DFT results

r²SCAN+rVV10 predicts that AlCdLiTe3 [No. 21] has a mass density of 4.72 g/cm^3, an energy relative to competing phases of 11 meV atom⁻¹ and a cohesive energy per atom of 3.08 eV per atom.
r²SCAN predicts that C5ScTi4 [No. 87] has a mass density of 4.65 g/cm^3, an energy relative to competing phases of 72 meV atom⁻¹, a cohesive energy per atom of 6.92 eV per atom and a N(EF) of 0.24 per eV per atom.
r²SCAN+rVV10 predicts that LaN4 [No. 141] has a mass density of 3.41 g/cm^3, an energy relative to competing phases of 198 meV atom⁻¹, a cohesive energy per atom of 5.17 eV per atom and a N(EF) of 0.37 per eV per atom.
r²SCAN gives barium oxide [No. 109] a mass density of 6.26 g/cm^3, an energy relative to competing phases of 148 meV atom⁻¹ and a cohesive energy per atom of 5.05 eV per atom. As measured, BaO (Fm-3m) has a density of 5.992 g/cm³ and a cohesive energy of 983 kJ/mol (298 K, standard enthalpy of atomisation).
r²SCAN+rVV10 gives Ca2Cl3FILi [No. 2] a mass density of 2.31 g/cm^3, an energy relative to competing phases of 104 meV atom⁻¹ and a cohesive energy per atom of 4.19 eV per atom.
r²SCAN predicts that Zr23O4N28 [P-43m] (no spin) has a mass density of 5.53 g/cm^3 and a cohesive energy per atom of 6.97 eV per atom.
r²SCAN gives B2 NiGa [Pm-3m] a mass density of 8.95 g/cm^3, a cohesive energy per atom of 4.11 eV per atom and a N(EF) of 0.40 per eV per atom.
r²SCAN+rVV10 gives potassium triiodide [No. 63] a mass density of 4.01 g/cm^3 and a cohesive energy per atom of 2.13 eV per atom.
r²SCAN predicts that GeO16Sr15 [No. 160] has a mass density of 4.98 g/cm^3, an energy relative to competing phases of 57 meV atom⁻¹ and a cohesive energy per atom of 5.23 eV per atom.
r²SCAN gives S10SrY11Zn2 [No. 11] a mass density of 4.71 g/cm^3, an energy relative to competing phases of 30 meV atom⁻¹, a cohesive energy per atom of 5.27 eV per atom and a N(EF) of 0.29 per eV per atom.
r²SCAN+rVV10 predicts that Ge3Ni12Se2 [No. 119] has a mass density of 8.66 g/cm^3, an energy relative to competing phases of 44 meV atom⁻¹, a cohesive energy per atom of 4.74 eV per atom and a N(EF) of 0.42 per eV per atom.
r²SCAN+rVV10 gives AsIn2LiTe2 [No. 115] a mass density of 5.08 g/cm^3, an energy relative to competing phases of 8 meV atom⁻¹ and a cohesive energy per atom of 3.11 eV per atom.